Simulation summary

formula, space group, system, method, result
cubic aluminium nitride, "F-43m, No. 216", "+2.4% uniaxial strain along [111], other dimensions held", PBE, strain energy Es 7.969 meV/atom; stress along the uniaxial loading direction (positive for tension) 9.881 GPa
rock-salt thallous bromide, "Fm-3m, No. 225", +2.4% uniaxial strain along [001], PBE, strain energy Es 1.963 meV/atom; stress along the uniaxial loading direction (positive for tension) 0.641 GPa
Al2SeS, -, "two-dimensional crystal, +1% biaxial strain in its plane", PBEsol, strain energy Es 1.727 meV/atom; mean in-plane 2D stress (positive = tensile) 0.975 N/m
rock-salt lanthanum monoarsenide, -, -1.5% biaxial strain in the (110) plane, PBE+D4, strain energy Es 5.889 meV/atom; average in-plane stress (tensile positive) -2.198 GPa
monoclinic Sc2GaAlO6, "Cm, No. 8", "-3% uniaxial strain along [010], other dimensions held", r2SCAN+D3(BJ)-ATM, strain energy Es 11.05 meV/atom; stress along the uniaxial loading direction (positive for tension) -11.16 GPa
rhombohedral Cd5S2SeTe2, "R3m, No. 160", -0.75% uniaxial strain along [0001], PBEsol, strain energy Es 0.302 meV/atom; stress along the uniaxial loading direction (positive for tension) -0.440 GPa
3R-MoSSe, "R3m, No. 160", "-3% biaxial strain in the (0001) plane, other dimensions held", MACE-MPA-0+D3(BJ) (machine-learned potential), strain energy Es 34.71 meV/atom; average in-plane stress (tensile positive) -10.68 GPa
trigonal MnNi4Co5, "P3m1, No. 156", -3% uniaxial strain along [1-100], PET-OMat-S (machine-learned potential), strain energy Es 7.872 meV/atom; stress along the uniaxial loading direction (positive for tension) -7.798 GPa